Calculated properties

gallium nitride (GaN), Rh-for-Ga substitution (Rh$_\text{Ga}$), charge -1, spin 3/2, about C3v symmetry, nucleus: Ga with 4 N at 1.93 to 1.95 Å, 6.38 Å from the atom with the most spin, mean of 6 alike | r2SCAN on HSE06 geometries (remark: the sign means little, as η is near 1) | e²qQ/h for ⁶⁹Ga -3.81 MHz